Calculated properties

We ran r2SCAN+D4 on TaTe2 (space group C2/m) and found that its equilibrium crystal shape (ECS) elongation is 1, its flatness of the Wulff polyhedron is 2.68, its percentage area of the main crystallographic form in the equilibrium habit is 45 %, its surface energy weighted by Wulff facet area fractions is 0.32 J/m2, its 5 nm particle formation energy is -0.350 eV atom⁻¹ and its degree of sphericity of the equilibrium crystal habit is 0.79.
When Se2Te (space group P-3m1) is calculated with r2SCAN+D4, the shear elastic modulus is 18 GPa and the Young modulus is 44 GPa.
We ran DFT-PBEsol on Zr2TiVN4 (space group R-3m) (compare: mixture) and found that its V_0 (PBEsol) is 10.37 Å^3/atom, its formation energy calculated with the PBEsol functional is -1.676 eV atom⁻¹ and its maximum local magnetic moment (PBEsol) is 0.82 μB.
When CuI (space group Cmcm) is calculated with HSE06+D3, the heat of formation is -0.21 eV atom⁻¹. In experiments on CuI (F-43m), the formation enthalpy is -67.8 kJ/mol (298.15 K).
When the (311) surface of CuBe2 (space group Fd-3m) is calculated with DFT-r2SCAN, the WF is 4.96 eV.
When ClCu7LiMo3O20 (space group P1) is calculated with DFT-HSE06, the heat of formation is -1.11 eV atom⁻¹.
When a Br atom occupying a Te lattice site (BrTe) in BiSb7Te12 (space group C2/m) is calculated with a hydrogen-like model (on r2SCAN+rVV10's band mass) (remark: a hydrogen-like estimate), the HSE06 ionization energy of the deepest defect level, measured from the nearer band edge is 0.00 eV and the HSE06 bromine donor ionization energy is 0.00 eV.
When ScHf7N10 (space group P1) is calculated with DFT-r2SCAN, the shear elastic modulus is 143 GPa and the Young modulus is 349 GPa.